Formula; Space group; System; Functional; Remark; Surface energy per unit area [J/m²]; observed
Sn3SeTe2(10-10) slab; No. 164; 3.8 Å film; GGA-PBE; doubtful: it includes the strain energy of another functional's geometry; 0.43; -
ordered WGe0.5Si1.5(110) slab; No. 99; 6.9 Å film; r²SCAN; doubtful: it includes the strain energy of another functional's geometry; 2.24; -
rock-salt titanium carbide(001) slab; No. 225; 10.7 Å film; r²SCAN; -; 1.80; TiC (Fm-3m): mean surface energy = 1.19 J/m² (polycrystal)
manganese (Mn); No. 225; (001)-oriented surface, 14.0 Å film; GGA-PBE; doubtful; 3.42; -